Calculated properties

r2SCAN+rVV10 predicts that a Ga atom (bonded to 3 Cl, and to O of the surface) of intact adsorbed Ga2Cl6 on α-cristobalite SiO2(101) with 4.9 single silanols per nm² (coverage 0.61 per nm²) (remark: partly dissociated, with a bond stretched by over 18%) has a length of the shortest gallium–chlorine bond of 2.11 Å, a largest bond length d(Ga–Cl) of 2.27 Å, a r(Ga_ads–O_surf) of 1.98 Å and a height relative to the topmost heavy atom of the surface before adsorption of 1.6 Å.